Q: What does B3LYP give for GeH<sub>3</sub>BCl<sub>5</sub>NSi (P2<sub>1</sub>/m)?
A: The calculated band gap is 6.62 eV.

Q: What does PBEsol give for Au<sub>9</sub>MnTi<sub>2</sub> (P4/mmm)?
A: The calculated band gap is 0.00 eV.

Task: estimate the CAM-B3LYP result for NSe<sub>2</sub> (Im-3).
Answer: calculated band gap 3.17 eV

Q: What does PBEsol give for AlTaK<sub>2</sub>O<sub>6</sub> (I4/mmm)?
A: The calculated band gap is 0.00 eV.

Task: estimate the r²SCAN result for AlZnMg<sub>6</sub> (P4/mmm).
Answer: calculated band gap 0.00 eV

Q: What does mBEEF give for HfNi (P31m)?
A: The calculated band gap is 0.00 eV.

Task: estimate the r²SCAN result for PbGe<sub>3</sub> (P-4m2) (+0.5% biaxial strain in the (110) plane).
Answer: calculated band gap 0.00 eV

Q: What does r2SCAN+rVV10 give for Ir2Ni (P-3m1) (-0.75% biaxial strain in the (11-20) plane)?
A: The calculated band gap is 0.00 eV.

Q: What does r2SCANh give for Mo<sub>4</sub>ZrHfO<sub>16</sub> (C2)?
A: The calculated band gap is 4.11 eV.

Task: estimate the r2SCANh result for Sn<sub>2</sub>HfS<sub>5</sub>Se (Cm) (at 1.5 GPa).
Answer: calculated band gap 1.35 eV

Task: estimate the r²SCAN result for Ag7Ge (Fm-3m) (+0.5% biaxial strain in the (001) plane).
Answer: calculated band gap 0.00 eV

Q: What does r2SCAN+D4 give for C<sub>9</sub>H<sub>11</sub>ClN<sub>2</sub>O (P-1) (at 0.5 GPa)?
A: The calculated band gap is 3.06 eV.

Q: What does r²SCAN give for cubic RuCaO<sub>3</sub> (Pm-3m)?
A: The calculated band gap is 0.00 eV.
Experiment gives RuCaO3 (Pnma) a band gap of 0 eV (a metal, no gap).

Q: What does MVS give for alpha′-Ag3In (Pm-3m) (+1.2% uniaxial strain along [111])?
A: The calculated band gap is 0.00 eV.

Q: What does rev-vdW-DF2 give for CdSc<sub>2</sub>GeO<sub>5</sub> (P3m1) (on the lattice of Sc2ZnGeO5)?
A: The calculated band gap is 1.54 eV.

Task: estimate the HSE06 result for AlYO<sub>2</sub>S (P4mm) (-3.6% biaxial strain in the (001) plane).
Answer: calculated band gap 4.56 eV

Task: estimate the HSE06 result for SnSTe (Pm) (Pm order with 43% unlike pairs).
Answer: calculated band gap 0.00 eV

Task: estimate the HSE06@PBE result for Zn3SSeTe (Imm2) ([010] axis strained uniaxially by +3%).
Answer: calculated band gap 1.89 eV

Q: What does HISS give for MgNi<sub>8</sub> (I4/mmm) (on the lattice of Ni8Al)?
A: The calculated band gap is 0.00 eV.

Task: estimate the PBEsol+DMFT result for Co<sub>3</sub>Ni<sub>2</sub>Mn (C2/m).
Answer: calculated band gap 0.00 eV

Q: What does RS-DDH give for YbLaH<sub>2</sub>O<sub>4</sub> (Pm) (remark: 4f levels left out)?
A: The calculated band gap is 6.19 eV.

Q: What does vdW-DF-cx give for Al<sub>4</sub>Au<sub>3</sub>La<sub>2</sub>Ge (P-4m2)?
A: The calculated band gap is 0.00 eV.

Q: What does HSE12s give for CaBa<sub>3</sub>Te<sub>2</sub>Se<sub>2</sub> (Pm)?
A: The calculated band gap is 2.30 eV.

Task: estimate the LC-ωPBE result for WMo<sub>3</sub>Se<sub>12</sub> (Cm).
Answer: calculated band gap 4.78 eV